{"compound": "monoclinic Cd3HgS4", "space_group": "Pm", "method": "Stillinger-Weber (force field)", "E_mix (ref. CdS and HgS, both R3m) [meV atom⁻¹]": 0.041}